Computed values

* cubic ordered In₀.₇₅Al₀.₂₅As (#215), Pdᵢ center, alloy with an ordered atomic arrangement: HSE (remark: a lower state may be missing; this method missed its lab check on levels) zero-phonon line energy E_ZPL for capture of an electron by the defect with charge +1 0.88 eV, d_FC (electron capture, initial charge state +1) 0.17 eV, average phonon energy for electron capture in charge state +1 23 meV, classical ΔE_b for nonradiative electron capture at charge +1 0.72 eV, peak emission energy E_em for electron capture at charge +1 (if radiative) 0.71 eV, 300 K emission peak width (FWHM) for capture of a CBM electron by the +1 charge state 0.23 eV